Simulation summary

- Ag3PtAu4Al8 intermetallic (P1): HSE06 (remark: doubtful: the cell and its end members may not have kept one structure) energy of mixing ΔE_mix (reference states: AgAuAl2 and PtAuAl2, both in space group P-1) 2.689 meV atom⁻¹
- AgPtAu2Al4 intermetallic (P21): r²SCAN+SOC (remark: doubtful: it includes the strain energy of another functional's geometry) energy of mixing ΔE_mix (reference states: AgAuAl2 and PtAuAl2, both in space group P-1) -9.122 meV atom⁻¹